crystal & space group & system & method & total magnetic moment per cell [μB] & largest on-site spin moment [μB] \\
\hline
MgAl2O4 & Cmcm & V substituting for Mg, 1 in 10 & PBEsol & 3 & 2.254 \\